First-principles data

* Ge$_{4}$Se$_{3}$S (#2), Ba replacing Ge, ordered alloy, 2i site coordinated by 1 S and 2 Se, mean distance 2.53 Å: DD-RSH-CAM only stable charge state 0.00 e
* fluorite calcium fluoride, Ar interstitial defect: DD-RSH-CAM (remark: a lower state may be missing; this method missed its lab check) only stable charge state 0.00 e